| formula | symmetry | case | method | remark | result |
|---|---|---|---|---|---|
| 3C-SiC | F-43m | interstitial Cr | hybrid DFT (HSE06) | a lower state may be missing; less sure for a partly filled d or f shell; this method missed its lab check | (2+/+) double donor level above the valence band 0.72 eV; (2+/+) double donor level below the conduction band 1.51 eV |
| m-HfO2 | - | Mo_Hf, global-minimum configuration found for each charge state | hybrid DFT (HSE06) | not checked against measurements | (+/0) donor level above the valence band 2.60 eV; pressure coefficient of the (+1/0) charge transition level with respect to the valence band edge 10 meV/GPa; pressure coefficient of the energy separation from the (+1/0) level up to the CBM -10 meV/GPa |